Calculations on the (Zn_Al–Zr_Al) defect complex in alpha-aluminum oxide (R-3c, No. 167) (charge +1, spin 1/2, about C1 symmetry, nucleus: Zr with 6 O at 1.96 to 2.19 Å, part of the defect, 4.28 Å from the atom with the most spin) with r²SCAN on HSE06 geometries (remark: the isotropic part lacks core polarization; in a test radical the isotropic part was over 25% off the all-electron value) yield an axial ⁹¹Zr hyperfine coupling b (A∥ = a + 2b) of -0.54 MHz.
Calculations on C on O's site next to La on Zr's site in HfZrO4 (Pc) (polar orthorhombic phase, Hf and Zr in alternate (001) planes, charge 0, spin 1/2, on the O site with 1 Hf and 2 Zr at a mean 2.11 Å, about C1 symmetry, nucleus: Zr with 7 O at 2.00 to 2.45 Å and 1 C at 2.18 Å, 2.18 Å from the atom with the most spin) with r²SCAN on HSE06 geometries (remark: the isotropic part lacks core polarization; in a test radical the isotropic part was over 25% off the all-electron value) yield an axial ⁹¹Zr hyperfine coupling b (A∥ = a + 2b) of -4.44 MHz.
With HSE06, we obtain for the (La_Zr–V_O) defect complex in monoclinic zirconium dioxide (charge +2, spin 1/2, on the O site with 3 Zr at a mean 2.09 Å, about C1 symmetry, nucleus: Zr with 7 O at 2.07 to 2.22 Å, 4.37 Å from the atom with the most spin) (remark: the isotropic part lacks core polarization) an axial ⁹¹Zr hyperfine coupling b (A∥ = a + 2b) of -1.05 MHz.
With HSE06, we obtain for the (Al_Si–V_O) defect complex in zircon-type ZrSiO4 (charge +2, spin 1/2, about C1 symmetry, nucleus: Zr with 8 O at 2.13 to 2.32 Å, 4.73 Å from the atom with the most spin) (remark: the isotropic part lacks core polarization) an axial ⁹¹Zr hyperfine coupling b (A∥ = a + 2b) of -0.37 MHz.
With DD-PBE0 on HSE06 geometries, we obtain for the (W_Hf–Zr_Hf) defect complex in monoclinic hafnia (P2_1/c, No. 14) (charge 0, spin 1, about C1 symmetry, nucleus: Zr with 7 O at 2.04 to 2.27 Å, part of the defect, 3.91 Å from the atom with the most spin) (remark: hardly checked against measurements for such a metal; the isotropic part lacks core polarization) an axial ⁹¹Zr hyperfine coupling b (A∥ = a + 2b) of 0.31 MHz.
Calculations on the (Si_La–Zr_La) defect complex in hexagonal lanthana (charge +1, spin 1/2, about Cs symmetry, nucleus: Zr with 5 O at 2.04 to 2.45 Å and 1 Si at 3.09 Å, part of the defect and with the most spin) with PBEsol on HSE06 geometries (remark: hardly checked against measurements for such a metal; this charge is never the stable one; the orbital term is left out, and may be large; the isotropic part lacks core polarization) yield an axial ⁹¹Zr hyperfine coupling b (A∥ = a + 2b) of -6.17 MHz.
Calculations on the (S_N–Zr_Al) defect complex in wurtzite aluminum nitride (P6_3mc, No. 186) (charge -1, spin 1/2, about C1 symmetry, nucleus: Zr with 4 N at 2.13 to 2.50 Å and 1 S at 2.42 Å, part of the defect and with the most spin) with DD-PBE0 on HSE06 geometries (remark: hardly checked against measurements for such a metal; the ground state is unsure; the orbital term is left out, and may be large; the isotropic part lacks core polarization) yield an axial ⁹¹Zr hyperfine coupling b (A∥ = a + 2b) of 11.5 MHz.